Calculated properties

With rVV10, we obtain for PtSe$_{3}$TeZr [P3m1] a bulk modulus of 39 GPa.
Calculations on Lu$_{2}$O$_{6}$ScSn$_{3}$ [C2/m] with SevenNet-l3i5 (machine-learned potential) yield a bulk modulus of 106 GPa.
With DFT (PBEsol), we obtain for BaRaSe$_{2}$ [Pmmn] (2:2 superlattice) a bulk modulus of 39 GPa.
Calculations on LaCu2Au [P4/mmm] with hybrid DFT (HSE06) yield a bulk modulus of 62 GPa.